First-principles data

r²SCAN+rVV10 + transition-state theory with a kT/h prefactor gives an O vacancy near the SiO2/Si0.5Ge0.5(001) interface, Si0.5Ge0.5 coherently strained to Si (0.9 Å into the Si0.5Ge0.5 from interface 1, total charge 0, reaction: among the atoms of Si-Si + NH3, a step that breaks N-H and forms Si-H) (remark: one path at one site in one model; a more direct path may be much lower; not checked against measurements) a log10 of the zero-point-corrected forward rate per second (at 125 °C) of 9.9, a log10 of the zero-point-corrected forward rate per second (at 400 °C) of 11.4, a log10 of the zero-point-corrected reverse rate per second (at 125 °C) of 3.0 and a log10 of the zero-point-corrected reverse rate per second (at 400 °C) of 7.3.

HISS + transition-state theory with a kT/h prefactor gives a Si dangling bond (backed by two Si and one Ge, a model of the Pb1 centre) near the interface of SiO2 layer on Si0.75Ge0.25(001) strained to match silicon in-plane (1.0 Å into the Si0.75Ge0.25 from interface 1, total charge 0, reaction: Si-F + H2O → Si-OH + HF) (remark: one path at one site in one model; a higher saddle may be missing; not checked against measurements) a log10 of the zero-point-corrected forward rate per second (at 125 °C) of -5.4, a log10 of the zero-point-corrected forward rate per second (at 400 °C) of 2.3, a log10 of the zero-point-corrected reverse rate per second (at 125 °C) of -0.5 and a log10 of the zero-point-corrected reverse rate per second (at 400 °C) of 5.2.

LC-ωPBE + transition-state theory with a kT/h prefactor predicts that V_O near the interfaces of SiO2 on polar-terminated Al0.25Ga0.75N (1.1 Å into the amorphous SiO2 from interface 2, the N face, (000-1), of Al0.25Ga0.75N against SiO2, total charge 0, reaction: Si-Si + a free H atom → Si• + H-Si, or a bridge of H) (remark: one path at one site in one model; not checked against measurements) has a log10 of the zero-point-corrected forward rate per second (at 125 °C) of -0.3, a log10 of the zero-point-corrected forward rate per second (at 400 °C) of 5.3, a log10 of the zero-point-corrected reverse rate per second (at 125 °C) of -11.0 and a log10 of the zero-point-corrected reverse rate per second (at 400 °C) of -1.0.

HSE06 + transition-state theory with a kT/h prefactor gives an O₂Si≡Si• centre near the SiO2/Si(110) interface (1.4 Å into the amorphous SiO2 from interface 1, total charge 0, reaction: Si-Cl + H2O → Si-OH + HCl) (remark: one path at one site in one model; a higher saddle may be missing; not checked against measurements) a log10 of the zero-point-corrected forward rate per second (at 125 °C) of -1.0, a log10 of the zero-point-corrected forward rate per second (at 400 °C) of 4.9, a log10 of the zero-point-corrected reverse rate per second (at 125 °C) of -2.3 and a log10 of the zero-point-corrected reverse rate per second (at 400 °C) of 4.1.

r²SCAN + transition-state theory with a kT/h prefactor predicts that trivalent Si center back-bonded to two Si atoms and one O atom near the Si(001)/HfO2 interface (0.4 Å into the Si from interface 1, the upper (001) face of Si against HfO2, total charge 0, reaction: Si-H + NH3 → Si-NH2 + H2) (remark: one path at one site in one model; not checked against measurements) has a log10 of the zero-point-corrected forward rate per second (at 125 °C) of -4.8 and a log10 of the zero-point-corrected forward rate per second (at 400 °C) of 2.7.

RPBE + transition-state theory with a kT/h prefactor predicts that a C dangling bond back-bonded to three Si atoms near the interface of SiO2 on the polar (0001) and (000-1) faces of 4H-SiC (0.8 Å into the 4H-SiC from interface 2, the C face, (000-1), of 4H-SiC against SiO2, total charge 0, reaction: C• + NH3 → C-NH2 + H) (remark: one path at one site in one model; not checked against measurements) has a log10 of the zero-point-corrected forward rate per second (at 125 °C) of -5.9, a log10 of the zero-point-corrected forward rate per second (at 400 °C) of 2.0, a log10 of the zero-point-corrected reverse rate per second (at 125 °C) of 3.6 and a log10 of the zero-point-corrected reverse rate per second (at 400 °C) of 7.7.

HSE06 + transition-state theory with a kT/h prefactor predicts that a Ga dangling bond (backed by two Sb and one O) near the interface of Al2O3 on Ga-terminated GaSb(001) (0.2 Å into the GaSb from interface 1, the upper cation-terminated (001) face of GaSb against Al2O3, total charge +1, reaction: Ga-H + H on an anion → bare Ga + H2) (remark: one path at one site in one model; the reactants have a lower arrangement; not checked against measurements) has a log10 of the zero-point-corrected forward rate per second (at 125 °C) of 9.7 and a log10 of the zero-point-corrected forward rate per second (at 400 °C) of 11.3.